At the r2SCAN level, a (20-21)-oriented surface of BeWN2 (beryllium tungsten nitride) in P63mc (remark: may be polar) shows an E_surf of 2.64 J/m². At the r2SCAN level, a (0 0 1)-oriented surface of CaPr2Y2Zn3 intermetallic in P4/mmm shows an E_surf of 0.61 J/m². At the r2SCAN level, a (10-17)-oriented surface of shandite Co3InSnS2 (NSP calculation) (remark: may be polar) shows an E_surf of 1.25 J/m². At the r2SCAN level, a (1 1 -1)-oriented surface of Sc5O6 (scandium oxide) in C2/m shows an E_surf of 1.32 J/m². According to r2SCAN, a (20-23)-oriented surface of Ti4SiN3 in P63/mmc has an E_surf of 1.98 J/m². According to r²SCAN+rVV10, a (3 1 0)-oriented surface of Ac4InTe3 (actinium indium telluride) in Pm-3m has an E_surf of 0.81 J/m². At the r2SCAN level, a (1 1 1)-oriented surface of FeAl2Si (iron aluminum silicide) in P42/mnm shows an E_surf of 1.35 J/m². According to r2SCAN, a (1 0 -1)-oriented surface of Tl2LuSc5Te10 (thallium lutetium scandium telluride) in Pm has an E_surf of 0.22 J/m².